[DFT (PBEsol)] InAuSb₂ (Cmmm): bulk modulus = 53 GPa
[MS0] In₈PAs₃Sb₄ (R3m) (remark: doubtful: it includes the strain energy of another functional's geometry): formation energy = -0.16 eV/atom
[r2SCAN meta-GGA] Cd₅HgSe₄Te₂ (P3m1), +4.5% uniaxial strain along [11-20]: mean transverse strain = -1.696 %
[DFT (PBEsol)] CaMgPt2Al (I-4m2): formation energy = -0.85 eV/atom